First-principles data

crystal  symmetry  method  result
Cu2C4N2H4SI2  P-1, No. 2  r2SCAN+rVV10  effective mass m_n* for electrons 22° away from [011] 2.2 m₀; effective mass m_n* for electrons 11° away from [11−1] 5.6 m₀; effective mass m_n* for electrons 11° away from [101] 7.8 m₀
Rb2HfF6  P-3m1  r2SCAN  NN Hf–F separation 2.00 Å; NN Rb–F separation 2.89 Å